Computed values

Formula	Symmetry	Case	Method	Remark	Result
Heusler MnCo2Ge	-	(110) slab, 4.0-Å-thick slab	GGA-PBEsol	-	average nearest-neighbor distance 2.387 Å; vertical distance between the film's topmost and bottommost nuclei 2.252 Å; closest atom–atom distance 2.379 Å
B20 cobalt monosilicide	-	(001) slab, 17.7-Å-thick slab	GGA-PBE	-	average nearest-neighbor distance 2.321 Å; vertical distance between the film's topmost and bottommost nuclei 16.27 Å; closest atom–atom distance 2.295 Å
ordered Cd0.5Hg0.5S	Pmn2_1	(100) slab, 12.7-Å-thick slab	r²SCAN	-	average nearest-neighbor distance 2.495 Å; vertical distance between the film's topmost and bottommost nuclei 10.70 Å; closest atom–atom distance 2.393 Å
SrCu2Sb2	P4/nmm	(100) slab, 4.5-Å-thick slab	r²SCAN	-	average nearest-neighbor distance 2.674 Å; vertical distance between the film's topmost and bottommost nuclei 2.954 Å; closest atom–atom distance 2.550 Å
lead zirconate titanate 50/50	Amm2	(010) slab, 12.0-Å-thick slab	GGA-PBEsol	-	average nearest-neighbor distance 2.028 Å; vertical distance between the film's topmost and bottommost nuclei 11.61 Å; closest atom–atom distance 1.748 Å
SrCu2O3	Cmmm	(100) slab, 4.0-Å-thick slab	GGA-PBE	-	average nearest-neighbor distance 1.959 Å; vertical distance between the film's topmost and bottommost nuclei 2.296 Å; closest atom–atom distance 1.850 Å
HfWN2	P-6m2	(11-20) slab, 7.4-Å-thick slab	GGA-PBE	-	average nearest-neighbor distance 2.125 Å; vertical distance between the film's topmost and bottommost nuclei 6.049 Å; closest atom–atom distance 2.014 Å
NbN	-	(11-20) film, about 7 Å thick, with Ta for the outermost Nb	GGA-PBEsol	-	average nearest-neighbor distance 2.124 Å; thickness excluding van der Waals radii 5.669 Å; distance from a substituent to the closest unsubstituted atom of the slab 2.031 Å
BaSi2	P6/mmm	(11-20) surface, 6.2 Å film	GGA-PBEsol	-	average nearest-neighbor distance 2.734 Å; vertical distance between the film's topmost and bottommost nuclei 4.790 Å; closest atom–atom distance 2.382 Å
zirconium	-	(0001)-cut slab, thickness ≈ 13 Å, Nb substituted for the outermost Zr	GGA-PBEsol	-	average nearest-neighbor distance 2.972 Å; thickness excluding van der Waals radii 9.746 Å; distance from a substituent to the closest unsubstituted atom of the slab 2.919 Å
Fe3Ge	Pm-3m	(111) surface, 8.4 Å film	GGA-PBE	-	average nearest-neighbor distance 2.520 Å; vertical distance between the film's topmost and bottommost nuclei 6.757 Å; closest atom–atom distance 2.503 Å
fluorite-type PtSn2	-	(111) slab, 11.3-Å-thick slab	GGA-PBE	-	average nearest-neighbor distance 2.785 Å; vertical distance between the film's topmost and bottommost nuclei 9.413 Å; closest atom–atom distance 2.732 Å
NiPd	-	(110)-cut slab, ~8 Å thick ({100} of the parent cubic lattice), outermost Ni replaced by Au	GGA-PBEsol	-	average nearest-neighbor distance 2.587 Å; thickness excluding van der Waals radii 6.156 Å; distance from a substituent to the closest unsubstituted atom of the slab 2.598 Å
fcc cobalt metal	-	(110) slab, 5.0-Å-thick slab	GGA-PBE	-	average nearest-neighbor distance 2.402 Å; vertical distance between the film's topmost and bottommost nuclei 3.469 Å; closest atom–atom distance 2.402 Å
rock-salt lead monoselenide	Fm-3m	(110) slab, 13.2-Å-thick slab	r²SCAN	-	average nearest-neighbor distance 2.883 Å; vertical distance between the film's topmost and bottommost nuclei 10.91 Å; closest atom–atom distance 2.865 Å
NiAs-type chromium monoantimonide	-	(11-20) slab, 4.0-Å-thick slab	GGA-PBE	-	average nearest-neighbor distance 2.705 Å; vertical distance between the film's topmost and bottommost nuclei 2.916 Å; closest atom–atom distance 2.705 Å
delta′-LiAl3	Pm-3m	(111) surface, 9.3 Å film	GGA-PBEsol	-	average nearest-neighbor distance 2.803 Å; vertical distance between the film's topmost and bottommost nuclei 7.387 Å; closest atom–atom distance 2.788 Å
ordered In0.4Al0.6Sb	R3m	(11-20) slab, 4.5-Å-thick slab	GGA-PBE	-	average nearest-neighbor distance 2.686 Å; vertical distance between the film's topmost and bottommost nuclei 3.104 Å; closest atom–atom distance 2.641 Å
Cr3Se4	C2/m	(001) surface, 11.2 Å film	GGA-PBEsol	-	average nearest-neighbor distance 2.435 Å; vertical distance between the film's topmost and bottommost nuclei 10.44 Å; closest atom–atom distance 2.344 Å
orthorhombic platinum monosilicide	-	(001) slab, 15.0-Å-thick slab	GGA-PBE	-	average nearest-neighbor distance 2.423 Å; vertical distance between the film's topmost and bottommost nuclei 14.06 Å; closest atom–atom distance 2.374 Å
gudmundite (FeSbS)	-	(010) slab, 5.8-Å-thick slab	GGA-PBEsol	doubtful	average nearest-neighbor distance 2.265 Å; vertical distance between the film's topmost and bottommost nuclei 4.694 Å; closest atom–atom distance 2.121 Å
calcium subnitride	R-3m	(11-20) slab, 8.9-Å-thick slab	GGA-PBEsol	-	average nearest-neighbor distance 2.265 Å; vertical distance between the film's topmost and bottommost nuclei 7.052 Å; closest atom–atom distance 2.185 Å
YAl4N5	C2/m	(100) slab, 8.7-Å-thick slab	GGA-PBEsol	-	average nearest-neighbor distance 1.972 Å; vertical distance between the film's topmost and bottommost nuclei 7.613 Å; closest atom–atom distance 1.882 Å
SnSb2S2Te2	R3m	2D form, 2L	rev-vdW-DF2	-	average nearest-neighbor distance 2.889 Å; thickness excluding van der Waals radii 23.44 Å; mean interlayer d-spacing 13.19 Å